Computed values

crystal	symmetry	method	calculated smallest direct gap [eV]
tetragonal Ca2 F1 O3 Sc1	P4/nmm, tetragonal	HSE	5.457
cubic Ca1 H6 Ru1 Sr1	F-43m, cubic	revPBE0	4.604